Simulation summary

HISS gives a missing nitrogen atom with 2 added fluorine atoms near the interface of Si3N4 with the polar faces of GaN (1.4 Å into the amorphous Si3N4 from interface 2, the N face, (000-1), of GaN against Si3N4) (remark: one site in one model; shallow levels aren't counted) a preferred charge state in the p-type limit (Fermi level at the GaN VBM) of 2 e and a stable charge state for the Fermi level at the GaN conduction band minimum of -1 e.